Simulation summary

According to DFT (r2SCAN), the (211) facet of La-Sn compound La₅Sn₃ in I4/mcm (terminated by La over La) has an outward shift δz of outer La atoms with respect to mid-slab of -0.41 Å.

At the DFT (r2SCAN) level, the (20-1) surface of La2O2(SO4) in C2/c (ending in 2 O over O) shows an outward shift δz of outer O atoms with respect to mid-slab of -0.01 Å.

According to r²SCAN+rVV10, the (001) facet of strontium scandium antimonide (Sr₃ScSb₃) in P2₁/c (terminated by Sr over Sb) has an outward shift δz of outer Sr atoms with respect to mid-slab of -0.14 Å.

At the DFT (r2SCAN) level, the half-Heusler ZrPtSn (100) surface (terminated by a half-occupied layer of Pt over ZrSn) shows an outward shift δz of outer Pt atoms with respect to mid-slab of -0.37 Å.

At the DFT (r2SCAN) level, the Tb₂CuGe₄O₁₂ (010) surface in P-1 (terminated by O over Ge, O and O) shows an outward shift δz of outer O atoms with respect to mid-slab of -0.03 Å.

According to DFT (r2SCAN), the (001) surface of MoCr2C in Cmcm (ending in Cr over MoC) has an outward shift δz of outer Cr atoms with respect to mid-slab of -0.22 Å.

At the DFT (r2SCAN) level, the (100) facet of Y-Au compound Y₃Au₂ in P4/mbm (terminated by a half-occupied layer of Y over Au) shows an outward shift δz of outer Y atoms with respect to mid-slab of -0.18 Å.

At the DFT (r2SCAN) level, the (107) facet of Ce-Ni-Ga compound Ce₂NiGa₁₀ in I4/mmm (terminated by Ga over 2 Ga) shows an outward shift δz of outer Ga atoms with respect to mid-slab of -0.49 Å.

According to DFT (r2SCAN), the (111) surface of Sm3Tl5 in Cmcm (ending in Tl over Tl and Sm) has an outward shift δz of outer Tl atoms with respect to mid-slab of -0.14 Å.

At the DFT (r2SCAN) level, the (110) surface of rock-salt ScS in Fm-3m (ending in half a plane of ScS over ScS) shows an outward shift δz of outer Sc atoms with respect to mid-slab of -0.34 Å and an outward shift δz of outer S atoms with respect to mid-slab of 0.08 Å.

According to r²SCAN+rVV10, the (01-12) surface of Rb3Sc2Cl9 in R-3c (ending in half a plane of Cl over Rb) has an outward shift δz of outer Cl atoms with respect to mid-slab of -0.04 Å.

At the DFT (r2SCAN) level, the (103) facet of dysprosium nickel germanide (DyNi₂Ge₂) in I4/mmm (terminated by Ni over Ge) shows an outward shift δz of outer Ni atoms with respect to mid-slab of -0.45 Å.

At the DFT (r2SCAN) level, the NdRuAsO (100) surface in P4/nmm (terminated by NdRuAsO over NdRuAsO) shows an outward shift δz of outer Nd atoms with respect to mid-slab of -0.16 Å, an outward shift δz of outer Ru atoms with respect to mid-slab of -0.13 Å, an outward shift δz of outer As atoms with respect to mid-slab of 0.05 Å and an outward shift δz of outer O atoms with respect to mid-slab of -0.02 Å.

According to DFT (r2SCAN), the L10 PtZn (100) surface (terminated by a half-occupied layer of Pt over Zn) has an outward shift δz of outer Pt atoms with respect to mid-slab of -0.25 Å.

At the DFT (r2SCAN) level, the (01-12) facet of zirconium carbide (Zr₃C) in R-3m (terminated by Zr over ZrC) shows an outward shift δz of outer Zr atoms with respect to mid-slab of -0.17 Å.

At the r²SCAN+rVV10 level, the As₂Se₂S (0001) surface in R-3m (terminated by Se over As) shows an outward shift δz of outer Se atoms with respect to mid-slab of 0.01 Å.

At the DFT (r2SCAN) level, the (110) surface of Ir3Ge7 in Im-3m (ending in half a plane of Ge over IrGe) shows an outward shift δz of outer Ge atoms with respect to mid-slab of -0.14 Å.

At the DFT (r2SCAN) level, the monoclinic NiCo₂Se₄ (20-1) surface (terminated by Se over Co) shows an outward shift δz of outer Se atoms with respect to mid-slab of -0.01 Å.

At the DFT (r2SCAN) level, the Zr₂SbP (0001) surface in P6₃/mmc (terminated by a half-occupied layer of Sb over Zr) shows an outward shift δz of outer Sb atoms with respect to mid-slab of 0.05 Å.

According to r²SCAN+U, the (100) facet of manganic fluoride (MnF₃) in C2/c (terminated by a half-occupied layer of F over F and Mn) has an outward shift δz of outer F atoms with respect to mid-slab of -0.06 Å.

According to DFT (r2SCAN), the (213) surface of scheelite-type AgTcO4 in I41/a (ending in O over O, AgO2 and Tc) has an outward shift δz of outer O atoms with respect to mid-slab of 0.22 Å.

At the DFT (r2SCAN) level, the La₃Cu₄P₄O₂ (101) surface in I4/mmm (terminated by a half-occupied layer of La over Cu) shows an outward shift δz of outer La atoms with respect to mid-slab of -0.17 Å.

According to DFT (r2SCAN), the (110) facet of Zr-Cu-Ag compound ZrCu₄Ag in F-43m (terminated by a half-occupied layer of Cu over ZrCu₂Ag) has an outward shift δz of outer Cu atoms with respect to mid-slab of -0.11 Å.

At the DFT (r2SCAN) level, the (121) facet of titanium oxide (Ti₅O₉) in P-1 (terminated by a half-occupied layer of O over a half-occupied layer of O and O) shows an outward shift δz of outer O atoms with respect to mid-slab of -0.16 Å.

According to r²SCAN+rVV10, the C₅H₉CdClN₂S₃ (010) surface in P-1 (terminated by S over C, H, H and H) has an outward shift δz of outer S atoms with respect to mid-slab of -0.26 Å.

According to DFT (r2SCAN), the (010) facet of copper molybdenum sulfide (CuMo₃S₄) in P-1 (terminated by Cu over S) has an outward shift δz of outer Cu atoms with respect to mid-slab of -1.00 Å.

According to r²SCAN+rVV10, the (111) facet of cesium cadmium gold sulfide (CsCdAuS₂) in Cmme (terminated by a half-occupied layer of Cs over a half-occupied layer of Au, a half-occupied layer of Cs and Cd) has an outward shift δz of outer Cs atoms with respect to mid-slab of -0.33 Å.

According to DFT (r2SCAN), the (001) facet of Fe-Ir compound FeIr₂ in Cmcm (terminated by FeIr₂ over FeIr₂) has an outward shift δz of outer Fe atoms with respect to mid-slab of -0.08 Å.

At the DFT (r2SCAN) level, the (210) facet of tantalum ruthenium phosphide (TaRuP) in Pnma (terminated by P over Ta) shows an outward shift δz of outer P atoms with respect to mid-slab of -0.01 Å.

According to DFT (r2SCAN), the Ba₇In₂Se₆F₈ (010) surface in C2/m (terminated by Ba₇In₂Se₆F₈ over Ba₇In₂Se₆F₈) has an outward shift δz of outer In atoms with respect to mid-slab of -0.48 Å.

At the DFT (r2SCAN) level, the δ-Ni₂Al₃ (10-10) surface in P-3m1 (terminated by a half-occupied layer of Al over NiAl) shows an outward shift δz of outer Al atoms with respect to mid-slab of -0.09 Å.

According to r²SCAN+U, the (11-3) facet of yttrium cobalt chromium oxide (Y₂CoCrO₆) in P2₁/c (terminated by 3 O over O) has an outward shift δz of outer O atoms with respect to mid-slab of -0.15 Å.